Simulation summary

crystal & symmetry & case & theory & result \\
\hline
Ba2SeH2 & I4/mmm, no. 139 & - & r2SCAN meta-GGA & lowest q = 0 optical phonon frequency ν_opt (minus sign if imaginary) 72.02 cm-1; orientationally averaged electronic relative permittivity εr,∞ 4.705; long-wavelength refractive index n∞ averaged over polarisation directions 2.169; birefringence Δn (ne − no) -0.004 \\
Cd2MgS2Te & P3m1, no. 156 & at 6 GPa & HSE06 hybrid DFT & V/N 25.1 Å³/atom \\
SrMgAu2Sn2 & P-3m1 & - & r2SCAN meta-GGA & density ρ 8.537 g/cc; ⟨dNN⟩ 2.891 Å; cell parameter a 4.679 Å; lattice parameter c 7.625 Å; average distance from the Sn site to its 7 nearest neighbors 2.973 Å \\
Al5NAs4 & Imm2, no. 44 & - & r2SCAN meta-GGA & V/N 19.8 Å³/atom \\
nickel zirconium oxide NiZrO3 & R-3, no. 148 & +1% equibiaxial strain in (10-10) & DFT (PBEsol) & maximum spin magnetic moment on a single atom 1.561 μB; strain energy per atom 1.467 meV atom⁻¹; half-trace of the in-plane stress tensor (compression negative) 2.115 GPa \\
LaTaAs2 & R-3m & - & r2SCAN meta-GGA & ΔEf -1.01 eV per atom \\
GaAlPSb & Pmc21, no. 26 & - & r2SCAN meta-GGA & ΔEf -0.38 eV per atom \\
indium aluminum arsenide In2AlAs3 & P3m1, no. 156 & - & PBEsol+D3(BJ) & V/N 26.1 Å³/atom \\
Li2GeS3 & Imm2, no. 44 & - & mBJ & calculated electronic band gap 2.22 eV \\
cesium lithium scandium chloride Cs2LiScCl6 & Fm-3m, no. 225 & - & PET-OMAD-S (machine-learned potential) & ΔEf -2.14 eV per atom \\
CrB3 & R-3m & on the lattice of ReB3 & LAK & calculated electronic band gap 0.00 eV \\
calcium cadmium oxide CaCd3O4 & Pm-3m, no. 221 & - & DFT (PBEsol) & average DOS within approximately ±0.2 eV of the Fermi level 0.103 states/eV per atom \\